DFT (PBEsol) run on TiMoN2 (P-6m2) finished: elastic Debye temperature = 858.1 K
MACE-MPA-0 (machine-learned potential) run on Sn2GeSi5 (Cmm2) finished: elastic Debye temperature = 322.0 K
EAM (force field) run on ZrTa (Cmmm) finished: elastic Debye temperature = 265.4 K
r2SCAN meta-GGA run on Ga2InP3 (P63mc, #186) finished: elastic Debye temperature = 384.7 K
DFT (PBE) run on Tl2As2HfS6 (P-3, #147) finished: elastic Debye temperature = 178.6 K
DFT (PBEsol) run on ordered Mg0.75Zn0.25Se (C2/m, #12) finished: elastic Debye temperature = 363.9 K
DFT-LDA run on Na2HCl (R-3m, #166) finished: elastic Debye temperature = 355.8 K
PET-OMat-S (machine-learned potential) run on CoCuOS (Cm, #8) finished: elastic Debye temperature = 320.7 K